{"formula": "copper", "sg": "Fm-3m", "case": "Si-S pair (Si on Cu's site and S on Cu's site), supercell of 108 sites, pair distance 4.46 Å, ideal sites 4.37 Å apart, 2 shared host neighbours", "xc": "RPBE on rescaled r2SCAN geometries", "remark": "the same calculation in r2SCAN missed its lab check on indium's pairs in Cu and Ag", "pair binding energy (positive when binding is favorable) [eV]": -0.009}
{"formula": "low-density a-InGaZnO4 model with ρ = 5.24 g·cm⁻³", "case": "O atom (neighbours In at 2.09 Å (which has 4 O), In at 2.20 Å (6 O), In at 2.28 Å (5 O), In at 2.33 Å (6 O); 3.49 Å from the defect) at an O vacancy (charge +1; the missing O was bonded to 1 In, 1 Ga and 1 Zn; nearest metals Ga at 1.7 Å, In at 2.2 Å, Zn at 3.0 Å, Zn at 3.4 Å and Zn at 3.8 Å)", "xc": "LAK on r2SCAN geometries", "remark": "a learned potential made the glass; this form is never the stable one in HSE06", "s contribution to the local spin moment in the PAW sphere [electrons]": 0.003, "n_p↑ − n_p↓ within the atomic PAW sphere [electrons]": 0.059}
{"formula": "bilayer H-MoTe2 at 0° twist with one layer sliding from the AbA BcB to the AbA CaC configuration", "case": "at 2 GPa vertical pressure, sites listed from the bottom up, capitals for anions", "xc": "optB86b-vdW", "remark": "not checked against measurements", "lattice constant a (taken from the isolated layer and kept fixed) [Å]": 3.518, "change in the electrostatic potential step (top vacuum minus bottom vacuum) [mV]": 167.1, "switchable 2D polarization (half the absolute change in out-of-plane dipole moment per unit area) [pC/m]": 0.740, "monolayer 2D elastic constant C11 [N/m]": 89.4, "monolayer 2D elastic constant C12 [N/m]": 19.7}
{"formula": "silyl-transfer reaction BBr3 + Si2H6 → BBr2SiH3 + SiH3Br in the gas phase", "xc": "ωB97M-V//ωB97X-D3(BJ)", "remark": "not checked against measurements", "heat of reaction ΔH at 298 K [kJ/mol]": -10.8, "Gibbs free energy change for the reaction at 100 °C and 1 bar [kJ/mol]": -21.8, "Gibbs free energy change for the reaction at 200 °C and 1 bar [kJ/mol]": -24.3, "Gibbs free energy change for the reaction at 300 °C and 1 bar [kJ/mol]": -26.6, "Gibbs free energy change for the reaction at 400 °C and 1 bar [kJ/mol]": -28.9}
{"formula": "ZrO2:(Ga,F) in the polar Pca2₁ phase, 6.25% cation-site Ga and 3.12% anion-site F", "case": "0 GPa, one Zr30Ga2O62F2 quasirandom supercell, spatially uniform +P to −P switching, tetragonal pathway", "xc": "DFT-PBEsol", "remark": "the same calculation in r2SCAN+rVV10 missed its lab check; real films switch at far lower fields", "forward intrinsic coercive field (maximum-slope estimate from the switching path) [MV/cm]": 7.9, "intrinsic E_c from the steepest slope of the path (backward) [MV/cm]": 5.3}
{"formula": "the reaction CH3NCH2* → CH3NCH* + H* on Co(0001)", "xc": "harmonic transition-state theory on RPBE//rev-vdW-DF2", "base-10 logarithm of the forward reaction rate constant in s⁻¹ at 200 °C": 11.8, "base-10 logarithm of the forward reaction rate constant in s⁻¹ at 300 °C": 12.1, "base-10 logarithm of the forward reaction rate constant in s⁻¹ at 400 °C": 12.3, "log10(k_rev/s⁻¹) at 300 °C, per site at unit coverages": 7.9, "reactive sticking coefficient at 300 °C (log10)": -3.0}
{"formula": "a-SiO2 surface at a coverage of 4.1 OH/nm²", "case": "band of the twist of SiH2 bonded to two O (mixed with the symmetric Si-O stretch of O bonded to two Si; motion of the slab's own bonds; one mode per cell) at the reacting site after the step O-H* + O-SiH3* → (O)2SiH2* + H2 (earlier: SiH3(NiPr2) binds at O-H and loses NiPr2 as HNiPr2), cell area 1.5 nm²", "xc": "DFT-PBEsol", "remark": "not checked against measurements; one small patch, and a learned potential made the glass; the product may have lower forms; less sure, as it couples to atoms that were held", "I_IR per cell (E ⊥ surface) [km/mol]": 1.4}
{"formula": "niobium trialuminide", "sg": "I4/mmm", "case": "F trapped at a vacancy of Nb, F at a site neighboring 2 Al", "xc": "DFT (r2SCAN)", "remark": "not checked against measurements", "E_b of interstitial F to the vacancy (no ZPE, E_b > 0 for attraction) [eV]": 2.38, "binding energy E_b between the vacancy and the F interstitial (zero-point vibrations included, positive if binding is favourable) [eV]": 2.41}
{"formula": "reaction Ta((CH3)3CN)(N(CH3)2)(NH2)* → Ta((CH3)3CN)(NH2)* + N(CH3)2* on N-terminated ε-TaN(10-11)", "xc": "r2SCAN+rVV10//rev-vdW-DF2", "remark": "this method puts whole depositions too far uphill", "energy change of the surface reaction, each species adsorbed on its own [eV]": -0.01}
{"formula": "hydroxylated α-Al2O3(0001), with 15.3 bridging OH per nm²", "case": "Mg atom (bonded to 5 C, and to 2 O of the surface) of intact adsorbed MgCp2, coverage 0.73 per nm²", "xc": "HSE06 ΔSCF on r2SCAN+rVV10 geometries", "remark": "its lab check passed, but had no case like this; partly dissociated, with a bond stretched by over 18%; its calibration, in a metal, may not carry over", "BE(Mg 2p3/2) relative to E_vac of the surface prior to adsorption (single-line experimental calibration) [eV]": 55.27}
{"formula": "cyclo[C(CHCH3)CHCHCHCH] adsorbed on Al/Co-terminated CoAl(110)", "xc": "rev-vdW-DF2", "shortest interfacial C–Al bond, adsorbate C to surface Al [Å]": 2.39, "shortest interfacial C–Co bond, adsorbate C to surface Co [Å]": 2.07, "longest carbon-carbon bond length in the adsorbate [Å]": 1.51}
{"formula": "CH3CH(C)NCHCNCCH adsorbed on the Ni(111) surface", "xc": "r2SCAN+rVV10//rev-vdW-DF2", "remark": "the same calculation in rev-vdW-DF2 missed its lab check", "E_form (ref. CH4(g), NH3(g), H2(g)) [eV]": 10.66}
{"formula": "the gas-phase reaction CH3N(CH3)CHO → HN(CH3)2 + CO", "xc": "transition-state theory on PBE0-D3(BJ) with Lindemann falloff", "remark": "the same calculation in ωB97M-V missed its lab check on main-group rates", "log10 of the first-order rate constant in s⁻¹ at 300 °C under 100 Pa of N2": -17.1}
{"formula": "gaseous ZrF2Cl⁻", "case": "singlet, anion of: chlorodifluorozirconium", "xc": "ωB97X-D3(BJ)", "r(Zr-F) (center to ligand) [Å]": 1.944, "distance between Zr and Cl [Å]": 2.413, "θ_Cl-Zr-F [°]": 122, "angle F-Zr-F [°]": 116}
{"formula": "sinoite (disilicon dinitride oxide)", "case": "boron replacing silicon paired with a hydrogen interstitial defect (B_Si–H_i), charge 0, C1 symmetry, atom: the defect's B, with 3 N as neighbours", "xc": "DFT (r2SCAN)", "highest local vibrational mode (LVM) frequency with only this atom allowed to move [cm⁻¹]": 967, "second-highest vibrational wavenumber from the single-atom partial Hessian (all other atoms frozen) [cm⁻¹]": 960, "Einstein wavenumber along the softest principal axis (all other atoms fixed) [cm⁻¹]": 546}
{"formula": "one Ru atom on free-standing monolayer h-BN with a Stone-Wales defect", "case": "where it lands from below", "xc": "r2SCAN+rVV10", "remark": "this method missed its lab check; the atom heals the defect", "z − z_mid, with z_mid the mid-plane of the sheet [Å]": -1.80}
{"formula": "OH⁻-mediated Ga–N bond scission in the GaN model cluster Ga(OH)2(H2O)-NH2 in water", "case": "3 more waters included explicitly, 1 mol dm⁻³ etchant, proceeds by hydrolysis", "xc": "r2SCAN-D4/SMD//B3LYP-D4", "remark": "this method missed its lab check; includes the metal's uptake of water; the metal may hold too few waters", "ΔG_RC relative to isolated reactants (T = 25 °C) [kJ/mol]": -10.4, "transition-state Gibbs energy with respect to the separated reactants (Ga–N scission, 25 °C) [kJ/mol]": -1.9, "G_rel of the product complex (25 °C, reference: infinitely separated reactants) [kJ/mol]": -12.6}
{"formula": "CCCC* → CCC* + C* on Mo(110)", "xc": "rev-vdW-DF2", "remark": "this method missed its lab check", "E_TS − E_IS, with the adsorbed reactant as initial state [eV]": 1.38}
{"formula": "amorphous In-Ga-Zn-O (In:Ga:Zn = 4:2:3)", "case": "O atom (of a hydroxyl; neighbours Ga at 1.95 Å (which has 3 O), Zn at 2.26 Å (4 O), In at 2.35 Å (5 O); H at 1.022 Å; 1.02 Å from the defect) at interstitial H (charge -1; as a hydroxyl; nearest metals Zn at 2.3 Å, Ga at 2.3 Å, Zn at 2.6 Å, Zn at 2.7 Å and In at 2.7 Å)", "xc": "r2SCAN ΔSCF", "remark": "a learned potential made the glass; metals trap two of the electrons, and in HSE06 such forms are almost never as stable as charge +1; without the cell's charged background, about 0.2 eV higher per unit of positive charge", "O 1s core-level binding energy shift relative to the O average in the defect-free film [eV]": 0.69}
{"formula": "c-silicon", "case": "Cl_i migration, path: the lowest for long-range travel, charge +1", "xc": "DFT (r2SCAN)", "remark": "this method missed its lab check", "lowest eigenvalue of the saddle-point elastic dipole tensor relative to the orientation-averaged ground state (positive for lattice expansion) [eV]": -3.7, "middle eigenvalue of ΔP = P_saddle − ⟨P_ground state⟩, with ⟨ ⟩ the average over orientations (positive for lattice expansion) [eV]": 0.3, "highest principal value of the activation elastic dipole tensor (saddle point minus orientation-averaged ground state, positive for expansion) [eV]": 8.2}
{"formula": "hexagonal lanthanum oxide", "sg": "P-3m1", "case": "tungsten interstitial defect (W_i), Δμ_i = 0 for all elements, relative to the elemental phases", "xc": "r2SCAN with HSE06 band edges", "remark": "a lower state may be missing; an unsure finite-size correction; not checked against measurements", "energy of defect formation with the Fermi level at the gap centre [eV]": 3.59, "stable charge state q at midgap E_F [e]": 4}
{"formula": "the reaction AlH(CH3)2I* + TaI4* → Ta(CH3)I4* + AlH(CH3)I* on Al-terminated Al3Ta(110)", "xc": "harmonic transition-state theory on optB88-vdW//rev-vdW-DF2", "remark": "the same calculation in rev-vdW-DF2 missed its lab check on barriers; a lower path, on which other bonds change too, may exist; no saddle, as the path falls straight to the products", "log₁₀(k_1/s⁻¹), forward step, per site with θ = 1 for each adsorbed reactant, T = 200 °C": -7.0, "log₁₀(k_1/s⁻¹), forward step, per site with θ = 1 for each adsorbed reactant, T = 300 °C": -3.9, "log₁₀(k_1/s⁻¹), forward step, per site with θ = 1 for each adsorbed reactant, T = 400 °C": -1.7, "log10(k_rev/s⁻¹) at 300 °C, per site at unit coverages": 3.7}
{"formula": "the gas-phase dissociation Ge(OH)(dmap)⁻ (rearranged) → Ge(OH)⁻ + dmap", "case": "dmap: 1-dimethylamino-2-propoxo", "xc": "ωB97M-V//ωB97X-D3(BJ)", "remark": "not checked against measurements; the ion is at best metastable; a dipole-bound anion wouldn't show in this basis", "reaction energy for dissociation at 0 K [eV]": 3.59}
{"formula": "amorphous Zn2SiO4", "case": "reaction Zn-O + H2O → Zn-OH + H-O of one molecule with one Zn-O bond, at one 1.9 Å bond picked as typical, with the attacked Zn bonded to 4 O, and the leaving O to 1 Si and 2 Zn at angles of 113° and 119° to the bond", "xc": "r2SCAN on r2SCAN+rVV10 geometries", "remark": "not checked against measurements; a learned potential made the glass; other bonds change too; the search is unsure in glasses with a metal; includes a lasting rearrangement of the glass", "energy of the pre-reaction complex relative to the gas-phase molecule and the bare glass [eV]": 0.15}
{"formula": "an isolated pair of neutral He and Sc atoms", "case": "lowest electronic state found, the interaction energy over the bare nuclei's repulsion", "xc": "scalar-relativistic r2SCAN", "remark": "not checked against measurements", "screening function χ at an internuclear separation of 0.6 Å": 0.0782, "screening function χ at an internuclear separation of 0.7 Å": 0.0591, "screening function χ at an internuclear separation of 0.8 Å": 0.0455, "screening function χ at an internuclear separation of 0.9 Å": 0.0348, "screening function χ at an internuclear separation of 1 Å": 0.0262, "screening function χ at an internuclear separation of 1.1 Å": 0.0193}
{"formula": "amorphous In-Ga-Zn oxide (In:Ga:Zn = 5:1:6)", "case": "In atom (bonded to 5 O and 1 H; to 5 O without the defect; 2.36 Å from the defect) at an O vacancy holding two H (charge 0; as two H on metals; the missing O was bonded to 3 In; nearest metals In at 2.0 Å, In at 2.4 Å, In at 2.5 Å, In at 2.6 Å and In at 3.1 Å)", "xc": "DFT (r2SCAN)", "remark": "such values missed their lab check, which had only other elements; a learned potential made the glass; includes a lasting rearrangement of the glass", "¹¹⁵In NQCC (C_Q) [MHz]": -262, "η (EFG)": 0.52}
{"formula": "Si-terminated C49-TiSi2(021) slab (cell edges a < c < b) with adsorbed SiI2", "xc": "r2SCAN+rVV10//rev-vdW-DF2", "remark": "the same calculation in rev-vdW-DF2 missed its lab check on binding energies; an adsorbate has partly split; some starts fell apart, so it may be short-lived", "harmonic Gibbs free energy of adsorption at 10 Pa and 200 °C [eV]": -1.23, "harmonic Gibbs free energy of adsorption at 10 Pa and 300 °C [eV]": -0.96, "harmonic Gibbs free energy of adsorption at 10 Pa and 400 °C [eV]": -0.70}
{"formula": "free pair of neutral phosphorus and yttrium atoms", "case": "energetically lowest electronic state obtained", "xc": "scalar-relativistic r2SCAN", "relative energy E_rel of the second-lowest vs. the lowest electronic configuration found at 1.3 Å [eV]": 0.36, "relative energy E_rel of the second-lowest vs. the lowest electronic configuration found at 1.5 Å [eV]": 0.59, "relative energy E_rel of the second-lowest vs. the lowest electronic configuration found at 1.8 Å [eV]": 0.14, "relative energy E_rel of the second-lowest vs. the lowest electronic configuration found at 2 Å [eV]": 0.48, "relative energy E_rel of the second-lowest vs. the lowest electronic configuration found at 2.2 Å [eV]": 0.57}
{"formula": "reaction SiN(C(CH3)(NCH3))(CH3)* → Me-amd* + Si* on Si-terminated MnP-type RhSi(011) (axes b < a < c)", "case": "Me-amd: N,N'-dimethylacetamidinate", "xc": "rev-vdW-DF2", "remark": "this method missed its lab check", "E_TS − E_IS, with the adsorbed reactant as initial state [eV]": 0.83}
{"formula": "gas-phase reaction Zr(OMe)3(OEt) → ZrH(OMe)3 + MeCHO", "xc": "ωB97M-V", "remark": "not checked against measurements; the saddle lies below the separated products", "one-step enthalpy of the transition state relative to the reactants at 298 K [kJ/mol]": 197.8, "Gibbs free energy of activation at 298 K and 1 bar (one step) [kJ/mol]": 202, "Gibbs free energy of activation at 500 K and 1 bar (one step) [kJ/mol]": 203, "Gibbs free energy of activation at 700 K and 1 bar (one step) [kJ/mol]": 202, "entropy of activation at 298 K and 1 bar (one step) [J/(mol K)]": -15}
{"formula": "interstitial N2 molecule in amorphous In-Ga-Zn oxide (In:Ga:Zn = 2:3:1)", "case": "site next to a void, relaxing at q = 0 to an N2 molecule with no N–metal bonds, Fermi level at the CBM, referenced to gas-phase N2", "xc": "DD-PBE0", "remark": "a learned potential made the glass; not checked against measurements; without dispersion; one site in one model", "E_form, charge state 0 [eV]": 1.68}
{"formula": "(0001) face of beta-Si3N4 bearing 6.0 NH2 and 6.0 NH species per square nanometre", "case": "Cl atom (in CH3AlCl; bonded to Al; accepting 3 H bonds from N) of the adsorbed product of the step N-H* + AlMe2Cl → N-AlMeCl* + CH4, adsorbate coverage of 0.67 per nm²", "xc": "PBEsol ΔSCF on r2SCAN+rVV10 geometries", "remark": "not checked against measurements; the product may have lower forms", "core-level Cl 2p3/2 binding-energy shift (relative to Cl bonded to Al in gaseous AlMe2Cl) [eV]": -2.68}